ferroelectric orthorhombic HfO2, Ti_Hf-H_i associate, charge -2, spin 1/2, about C1 symmetry, nucleus: Hf with 7 O at 2.05 to 2.29 Å, 3.39 Å from the atom with the most spin by HSE06 (remark: hardly checked against measurements for such a metal; the electron may be partly the host's own; the isotropic part lacks core polarization) -> ¹⁷⁷Hf HFC principal value A_ii (lowest in magnitude) 5.35 MHz, intermediate-magnitude principal value of the ¹⁷⁷Hf hyperfine tensor 5.71 MHz, ¹⁷⁷Hf HFC principal value A_ii (greatest in magnitude) 6.20 MHz